AgAlO2 (silver aluminate) (space group #33), Cd_Ag center, 1 in 8
functional: DFT (PBEsol)
substitution energy: -0.98 eV

Sc4Os7Ge6 (space group #229), Ti_Sc center, 1 in 8
functional: DFT (PBEsol)
substitution energy: 0.40 eV

CaF2 (calcium fluoride) (space group #62), Na_Ca center, 1 in 8
functional: r2SCAN meta-GGA
substitution energy: 7.35 eV

Ag2InGaSe2Te2 (space group #5), Br_Se center, 1 in 8
functional: HSE06 hybrid DFT
substitution energy: 0.90 eV

chalcopyrite copper indium telluride, Al_In center, 1 in 8
functional: r2SCAN meta-GGA
substitution energy: -0.18 eV

CaZnSn (space group #216), Ga_Sn center, 1 in 8
functional: DFT-LDA
substitution energy: 0.71 eV

Co2AlSi2 (space group P-3m1), Zr substituting for Al, 1 in 9
functional: DFT (PBEsol)
substitution energy: 0.96 eV

α-GeSe (space group Pnma), C substituting for Se, 1 in 16
functional: MACE-MPA-0 (machine-learned potential)
remark: doubtful: it includes the strain energy of another functional's geometry
substitution energy: 3.79 eV